DFT results

According to r2SCAN+D4, AgAlHgI₆ (space group Fdd2) has a magnetic moment of 0.00 μB per atom.
According to HSE, MgHfO3 (space group R3c) has a magnetic moment of 0.00 μB per atom.
According to r2SCAN+rVV10, As₂F₃Mn₂Ta (space group Amm2) has a magnetic moment of 0.00 μB per atom.
At the GGA-PBE level, Ag₂MnO₆Te (space group P2₁/c) shows a magnetic moment of 0.00 μB per atom.